{"formula": "bixbyite In2O3", "sg": "Ia-3", "case": "P interstitial defect, charge +5", "xc": "DFT (PBEsol)", "remark": "rough, as an atom is too loosely held to be harmonic", "on-site force constant of P (softest direction) [eV/Å²]": 49.6, "on-site force constant of P (intermediate direction) [eV/Å²]": 56.6, "on-site force constant of P (stiffest direction) [eV/Å²]": 60.9}
{"formula": "wurtzite GaN", "case": "P interstitial defect, neutral, 1 unpaired electron", "xc": "DFT (PBEsol)", "remark": "from a small supercell, whose images affect the defect strongly", "on-site force constant of P (softest direction) [eV/Å²]": 2.7, "on-site force constant of P (intermediate direction) [eV/Å²]": 28.7, "on-site force constant of P (stiffest direction) [eV/Å²]": 41.9}